Calculated properties

Compound & Symmetry & Theory & Net moment [μB per atom] & observed \\
\hline
Ba$_2$Ag$_2$W$_3$O$_{12}$ & P1 & r2SCAN & 0.0 & - \\
CsScSe$_2$ & C2/c & r2SCAN+rVV10 & 0.0 & - \\
CsCaSb & P63/mmc & PBE & 0.0 & - \\
Ga3PSe3 & C2221 & r2SCAN & 0.0 & - \\
Gd$_3$Al$_2$ & P4$_2$/mnm & r2SCAN & 5.0 & Gd3Al2 (phase not stated): saturation moment per atom 4.29 μB (polycrystal) \\
YSc3(BO3)4 & R32 & r2SCAN & 0.0 & - \\
Ba2Mn2P2O & R-3m & r2SCAN & 0.0 & - \\
Rb2Cu4Se3 & Fmmm & r2SCAN+rVV10 & 0.0 & - \\
TlScSe$_2$ & R$\bar{3}$m & HSE06 & 0.0 & - \\
KFeO2 & Pna21 & PBE+U & 0.0 & - \\
Rb$_2$Te (rubidium telluride) & I4/mmm & PBE & 0.0 & - \\
RbSiF$_5$ & Pna2$_1$ & r2SCAN & 0.0 & - \\
Ac2TeI4 & C2/m & r2SCAN & 0.0 & - \\
perovskite TlCrO$_3$ & - & r2SCAN+U & 0.0 & - \\
Sr5Au2O8 & I4/mmm & r2SCAN & 0.0 & - \\
Cs$_2$Nb$_3$Cl$_9$ & C2/m & r2SCAN+rVV10 & 0.0 & - \\